Computed values

compound	space group	case	method	remark	result	experimental value
ZrSeTe	P-3m1	-	LDA	-	lowest optical phonon at the zone centre (negative if imaginary) 26.05 cm⁻¹	-
BaAgGa3	I-4m2	-	r2SCAN+rVV10	-	volume 22.4 Å³ per atom	-
NbVO5	Pmn2_1	+1.6% biaxial strain in the (001) plane	r2SCAN	-	lowest optical phonon at the zone centre (negative if imaginary) -34.55 cm⁻¹; mean electronic relative permittivity 4.915; long-wavelength refractive index (mean over directions) 2.217	-
RbLiO	P4/nmm	-	PBEsol	doubtful	computed band gap 0.79 eV	-
Cu2TlAlSeS3	P1	-	r2SCAN+SOC	-	energy of mixing from Cu2TlAlSe4 and Cu2TlAlS4 in the I-4 structure 2.767 meV/atom	-
Y2In2GaN5	R-3m	-1.5% biaxial strain in the (10-10) plane	GW (G0W0 from HSE06)	-	computed smallest direct gap 2.511 eV	-
Mn3Co4Ge	I4/mmm	+0.8% biaxial strain in the (100) plane	PET-OMat-S (machine-learned potential)	without LO-TO splitting	top optical phonon 286 cm⁻¹	-
GePtO4	I41md	-	HSE06	-	computed smallest direct gap 2.819 eV	-
LaSe2Cl2	C2/m	-	r2SCAN+D3(BJ)	-	energy of formation -1.78 eV per atom	-
CaCu2SiSe4	I-42m	on the lattice of CaCu2SiS4	PBEsol+U+D4	-	computed band gap 1.43 eV	-
SiGe3	R3m	-3% biaxial strain in the (0001) plane	GFN1-xTB (tight binding)	-	energy relative to the unstrained cell 21.04 meV/atom; mean in-plane stress, positive in tension -4.840 GPa	-
Na2LiAg3C6	R32	-	PBEsol	-	mean electron mass 0.40 electron masses	-
ordered CaSe0.25Te0.75	Cmmm	-1.5% uniaxial strain along [010]	SevenNet-l3i5 (machine-learned potential)	-	volume 30.9 Å³ per atom	-
NiAg3In2	P-3m1	-	PET-OMat-S (machine-learned potential)	-	elastic constant C44 19.16 GPa; Poisson's ratio (Hill average) 0.419; longitudinal speed of sound in a polycrystal 3.409 km/s; transverse speed of sound in a polycrystal 1.276 km/s; elastic Debye temperature 164.9 K	-
BeCN2	I-4m2	+2% uniaxial strain along [001], other dimensions held	PET-OMat-S (machine-learned potential)	without LO-TO splitting	top optical phonon 2105 cm⁻¹	-
Co3PtN	Pm-3m	+2% biaxial strain in the (001) plane	HSE06	without LO-TO splitting	top optical phonon 671 cm⁻¹	-
3R-WS2	R3m	+2.4% biaxial strain in the (0001) plane, other dimensions held	HSE06+D3(BJ)	-	computed band gap 1.19 eV	unstrained WS2 (3R, R3m): optical gap = 2.07 eV
PbCd3Se2Te2	Cm	-	r2SCAN	-	volume 27.0 Å³ per atom	-
TiMo2S4Se2	P-3m1	-	rVV10	-	density 4.939 g/cm³; mean distance to the nearest neighbour 2.475 Å; lattice constant a 3.357 Å; lattice constant c 18.12 Å; mean distance from the Mo site to its 6 nearest neighbours 2.525 Å	-
zinc-blende BeS	F-43m	-	PET-OMat-S (machine-learned potential)	-	mean lattice thermal conductivity at 300 K 161.3 W/(m K); mean lattice thermal conductivity at 300 K with a single isotope of each element 174.3 W/(m K)	-
ordered Mg0.2Cd0.8S0.6Te0.4	I-4m2	-	PBEsol	-	mean electron mass 0.11 electron masses	-
Na4Mg2Zn2SbAs3	Fmm2	-	AM05	-	energy of formation -0.31 eV per atom	-
Mo3TiV2C6	P3m1	-	PET-OMAD-S (machine-learned potential)	without LO-TO splitting	top optical phonon 708 cm⁻¹	-
V3Ni2	I4/mmm	-1% uniaxial strain along [001]	HSE06	-	volume 11.8 Å³ per atom	-